First-principles data

TaAu4 (space group I4/mmm, No. 139) by r2SCAN => volume-normalised absorption cross-section of a small spherical particle in water over 400–700 nm 20 μm²/μm³, volume-normalised absorption cross-section of a small spherical particle in water over 700–1350 nm 3.7 μm²/μm³
EuBi3O4Br4 (space group P4mm, No. 99) by r2SCAN+rVV10 => volume per atom 20.7 Å³/atom